Computed values

formula  symmetry  method  energy of mixing from HgZn4Se4Te and HgZn4S4Te in the R3m structure [meV/atom]
HgZn4Se3STe  Pm  DFT-PBEsol  5.877